Calculated properties

With HSE06, we obtain for C on O's site in a stack of monoclinic HfO2(010) between TiN(001) electrodes with 3.7 more O per nm² (2.2 Å from the electrode's outer plane at interface 1, at a site bonded to 2 Hf + 1 Ti, 9.4×10¹³ per cm²) (remark: one site in one model) a number of Bader electrons that the electrode gains from the defect of -0.49 and a Bader charge of the C atom of -1.82 e.